Computed values

At the r2SCAN+rVV10 level, the band of the antisymmetric C-H stretch of CH3 bonded to O (4 modes per cell) at the reacting site after the step O-Hf(OMe)3* + H2S → O-Hf(OMe)2(SH)* + MeOH (earlier: Hf(OMe)4 monomer binds at O-H and loses OMe as MeOH) on low-cristobalite SiO2(101) (single-silanol coverage: 4.9 nm⁻²) (cell area 1.6 nm²) (remark: such values missed their lab check in r2SCAN+rVV10; the product may have lower forms) shows an intensity-weighted band centre (harmonic) of 3066 1/cm, an anharmonic wavenumber ν̃_anh (Morse approximation) of 2933 1/cm and a harmonic wavenumber after deuteration (H → D) of 2274 1/cm.